Calculated properties

* TbMgSn (101) surface (space group I4/mmm), terminated by half a plane of Mg over Tb: DFT-r2SCAN direction-averaged surface stress (tensile positive) 0.4 N/m